Computed values

formula  system  method  tensile stress at 14.25% strain [GPa]
the Σ9 (114)[1-10] symmetric tilt grain boundary in bcc W  pulled along its normal at 0 K with the lateral lattice held, 34-site bicrystal 4.5 Å across at its narrowest with boundaries 13 Å apart, 450 eV cutoff, strain counted from the clean bicrystal's length, tension positive  PBEsol  35.9